Calculated properties

r2SCAN+rVV10 gives LaCe3Th2P6 in C2/m a shortest Ce–P bond length of 2.93 Å, a shortest Th–P bond length of 2.93 Å and a shortest La–P bond length of 2.99 Å.
r²SCAN gives Cr3Pd12Au in P4/mmm a formation energy per atom of -0.1 eV atom⁻¹.
HSE06 gives Mo4 Na6 O18 U1 in P1̄ a calculated band-gap energy of 4.3 eV.
r²SCAN predicts that Si4 Ta1 W1 in C2/m has a mean imaginary dielectric constant ε₂ due to interband transitions at wavelengths of 800 to 2500 nm of 14.
r²SCAN gives Co2 Ga3 Sr3 in C2/m an avg. Bader vol. (Sr) of 21.0 Å^3, an avg. Bader vol. (Co) of 19.7 Å^3 and an avg. Bader vol. (Ga) of 31.6 Å^3.
r²SCAN gives BaAl5 in P6/mmm a 400–700 nm absorption cross section per volume of a sphere in water in the small-particle limit of 9.3 μm²/μm³ and a 700–1350 nm absorption cross section per volume of a sphere in water in the small-particle limit of 4.0 μm²/μm³.
r²SCAN predicts that Ir2 Mo1 Ta1 in I4/mmm has an unscreened intraband plasma energy of 7.32 eV, a minimum unscreened plasma energy over polarizations of 6.76 eV, a position of the lowest plasmon resonance of 13.71 eV, an absorptance averaged over the solar spectrum in the opaque limit of 37 %, a visible light transmittance of a 10 nm film of 13 % and a spectral width of the hyperbolic regime of 0.00 eV.
r²SCAN gives Sc3SbS in C2/c a worst-axis resistivity scaling figure of merit ρ0 × λ of 39.3 ×10⁻¹⁶ Ω m².
r2SCAN shifted to the HSE06 gap gives Ba1 O8 Pt1 V2 in C2/m a direct absorption onset at α = 1 μm⁻¹ of 3.47 eV, a calculated absorption onset energy minus bandgap of 0.17 eV, a direct absorption onset at α = 10 μm⁻¹ of 4.00 eV, an absorption coefficient at 589 nm from direct transitions of 0.00 per μm and a η_max of an ideal 0.5 μm thick solar cell (direct transitions only) of 1.3 %.
r2SCAN+rVV10 predicts that La8As3Te4Se in R-3m has an Im ε_inter at ħω = 3 eV of 5.0 and an Im ε_inter at ħω = 5 eV of 8.8.
r2SCAN+rVV10 gives B1 Cs3 S3 in P2₁/c a 11 component of the elastic stiffness tensor in Voigt notation of 19.2 GPa, a 12 component of the elastic stiffness tensor in Voigt notation of 13.8 GPa, a 13 component of the elastic stiffness tensor in Voigt notation of 11.5 GPa, a 22 component of the elastic stiffness tensor in Voigt notation of 35.4 GPa, a 23 component of the elastic stiffness tensor in Voigt notation of 12.3 GPa and a 33 component of the elastic stiffness tensor in Voigt notation of 39.3 GPa.
r²SCAN gives Cr3 W4 in P6/mmm an avg. Bader vol. (W) of 16.4 Å^3 and an avg. Bader vol. (Cr) of 11.0 Å^3.
r²SCAN gives Cr3Si-type V₃Ni a largest sphere-integrated spin magnetisation of 0.45 Bohr magnetons.
r²SCAN predicts that Ba2GaAl7 in P-4m2 has a reflectivity at 450 nm of 65 %, a reflectivity at 550 nm of 61 %, a reflectivity at 633 nm of 60 % and a reflectivity at 650 nm of 59 %.
r2SCAN+U shifted to the HSE06 gap gives Li3 Ni2 O6 Os1 in C2/m a n(589 nm, E ⊥ ab) of 2.14, an index of refraction along b at a wavelength of 589 nm of 2.31 and a n (E ∥ a, λ = 589 nm) of 2.34.
r²SCAN gives Nd3Cu3Sb4 in I-43d (remark: 4f levels left out) a band gap pressure coefficient of -1.3 meV/GPa, a calculated ∂Eg/∂(ln V) of 0.10 eV, a calculated aV (lowest direct gap) of -0.75 eV and a bulk modulus −V(∂P/∂V) of 78.2 GPa.
r²SCAN predicts that ordered Ta₀.₆₂₅Nb₀.₃₇₅ in P4/mmm has an optical dielectric constant (real part, 633 nm) of -3.0 and an imaginary part of the relative permittivity at 633 nm of 9.0.
r²SCAN gives Y4PuSe5 in Immm an intraband plasma frequency of 3.46 eV, an rms electron group velocity at EF of 4.55 ×10⁵ m/s, an electrical resistivity times electron MFP of 20.5 ×10⁻¹⁶ Ω m², a min. plasma freq. of 3.32 eV, a maximum plasma energy ħω_p of 3.72 eV and a best-axis ρλ of 17.4 ×10⁻¹⁶ Ω m².
r²SCAN predicts that B2 Fe5 Hf2 V1 in P4/mbm has a net magnetization of 0.0 μB per atom.
r²SCAN predicts that Ga6 Mg2 Sc1 in P6/mmm has a Sc 3d projected DOS at the Fermi level (states/eV per Sc atom) of 0.78, a Ga 4s projected DOS at the Fermi level (states/eV per Ga atom) of 0.073 and a Ga 4p projected DOS at the Fermi level (states/eV per Ga atom) of 0.26.
r2SCAN+rVV10 gives C₁₅H₁₆N₂O in Cc an electric field gradient Vzz at O of -13.5 ×10²¹ V/m², an O-site field-gradient asymmetry parameter of 0.50, a magnitude of e²qQ/h at the O site of 8.34 MHz and a max. NQR freq. (O) of 2.40 MHz.
r2SCAN+rVV10 predicts that Mg2Bi in P4/nmm has an average Mg Bader charge of 1.33 e and an average Bi Bader charge of -2.65 e.
r²SCAN predicts that Cu4 Zn1 in I4/m has a 400–700 nm absorption cross section per volume of a sphere in water in the small-particle limit of 32 μm²/μm³ and a 700–1350 nm absorption cross section per volume of a sphere in water in the small-particle limit of 0.44 μm²/μm³.
r²SCAN gives O6 P2 Sb1 in Cmcm an average Sb Bader charge of 1.55 e, an average P Bader charge of 3.88 e and an average O Bader charge of -1.55 e.